DFT results

orthorhombic CoNi2Si6(100) [Immm, orthorhombic], 5.6 Å thick layer; LDA; average nearest-neighbor distance 2.281 angstrom; height difference between the highest and lowest nuclei in the film 3.819 angstrom; minimum interatomic distance 2.247 angstrom
cubic MnS2(001) [Pa-3, cubic], 5.4 Å thick layer; PBEsol; average nearest-neighbor distance 2.210 angstrom; height difference between the highest and lowest nuclei in the film 4.244 angstrom; minimum interatomic distance 2.207 angstrom
rhombohedral BiSbSeTe2 [R3m, rhombohedral], 2D form, 3-layer; PBE+D3(BJ); average nearest-neighbor distance 2.977 angstrom; thickness between the outermost atoms 26.95 angstrom; mean interlayer distance 9.818 angstrom
face-centered cubic Cd(001), 11.3 Å thick layer; PBE; average nearest-neighbor distance 3.185 angstrom; height difference between the highest and lowest nuclei in the film 9.326 angstrom; minimum interatomic distance 3.182 angstrom
tetragonal Hf2TiN3(001) [I4/mmm, tetragonal], 13.5 Å thick layer; PBE; average nearest-neighbor distance 2.173 angstrom; height difference between the highest and lowest nuclei in the film 11.32 angstrom; minimum interatomic distance 2.075 angstrom
orthorhombic Cd3SeTe2(100) [Imm2, orthorhombic], 6.8 Å thick layer; PBEsol; average nearest-neighbor distance 2.654 angstrom; height difference between the highest and lowest nuclei in the film 4.949 angstrom; minimum interatomic distance 2.573 angstrom
orthorhombic GeTe(100) [Pnma, orthorhombic], 6.0 Å thick layer; PBE; average nearest-neighbor distance 2.732 angstrom; height difference between the highest and lowest nuclei in the film 3.065 angstrom; minimum interatomic distance 2.732 angstrom
monoclinic WSeS [C2/m, monoclinic], 2D form, 4-layer; r2SCAN+D3(BJ); average nearest-neighbor distance 2.443 angstrom; thickness between the outermost atoms 22.72 angstrom; mean interlayer distance 6.430 angstrom
Fe2PtNi [Pmmm], (110) surface, 4.3 Å film; PBE; average nearest-neighbor distance 2.475 angstrom; height difference between the highest and lowest nuclei in the film 2.276 angstrom; minimum interatomic distance 2.441 angstrom
hexagonal ordered Zr0.5Ti0.5N(11-20) [P-6m2, hexagonal], 4.6 Å thick layer; PBE; average nearest-neighbor distance 2.021 angstrom; height difference between the highest and lowest nuclei in the film 3.042 angstrom; minimum interatomic distance 1.932 angstrom
orthorhombic SrZrAg2Ga2(100) [Imm2, orthorhombic], 6.4 Å thick layer; PBE; average nearest-neighbor distance 2.750 angstrom; height difference between the highest and lowest nuclei in the film 5.402 angstrom; minimum interatomic distance 2.582 angstrom
rhombohedral FePt(11-20) [R-3m, rhombohedral], 8.1 Å thick layer; PBEsol; average nearest-neighbor distance 2.558 angstrom; height difference between the highest and lowest nuclei in the film 6.604 angstrom; minimum interatomic distance 2.467 angstrom
rhombohedral NiCu3(11-20) [R-3m, rhombohedral], 6.2 Å thick layer; PBEsol; average nearest-neighbor distance 2.416 angstrom; height difference between the highest and lowest nuclei in the film 4.923 angstrom; minimum interatomic distance 2.317 angstrom
K2Au3, (100) film, about 7 Å thick, with Ag for the outermost Au; PBEsol; average nearest-neighbor distance 2.936 angstrom; thickness between the outermost atoms 5.448 angstrom; substituent–host nearest-neighbor distance in the film 2.714 angstrom
rhombohedral ordered Cd0.2Zn0.8S(11-20) [R3m, rhombohedral], 3.8 Å thick layer; PBEsol; average nearest-neighbor distance 2.261 angstrom; height difference between the highest and lowest nuclei in the film 2.576 angstrom; minimum interatomic distance 2.235 angstrom
α-SrSi2(001), 8.1 Å thick layer; r2SCAN; average nearest-neighbor distance 2.597 angstrom; height difference between the highest and lowest nuclei in the film 6.893 angstrom; minimum interatomic distance 2.310 angstrom